DFT results

GGA-PBEsol predicts that SrPb3S4 (R-3m) (+1% uniaxial strain along [1-100], other dimensions held) (remark: doubtful) has a static dielectric constant of 68.
GGA-PBEsol predicts that In₃AuBa (I4mm, tetragonal) (-2% (110) biaxial strain) has a lowest zone-center optical phonon frequency (negative if imaginary) of 43.41 cm^-1.
GGA-PBEsol gives RbGeSbI6 (P312) a computed Eg of 2.3 eV.
r2SCAN meta-GGA predicts that vanadium pentasulfide (C2/c, monoclinic) has a heat of formation of -0.8 eV/atom.
HSE06 hybrid DFT gives ScY₃O₆ (R-3, rhombohedral) a mean atomic volume of 14 Å3/atom.
SevenNet-l3i5+D3(BJ) (machine-learned potential) predicts that PbCs₂BrI₃ (Immm, orthorhombic) has a lowest zone-center optical phonon frequency (negative if imaginary) of 10.71 cm^-1.
rVV10 gives Ga2Br4ICl (Cm) a heat of formation of -1.0 eV/atom.
GGA-PBEsol predicts that Mo₄TaNb₃ (P4/mmm, tetragonal) has a N(E) within ~0.2 eV of EF of 0.573 states/eV per atom, a polycrystalline shear modulus in the Voigt-Reuss-Hill approximation of 88.03 GPa, an E_Hill of 234.9 GPa, an elastic constant C11 of 412.9 GPa, an elastic constant C12 of 147.6 GPa and an elastic constant C13 of 147.8 GPa.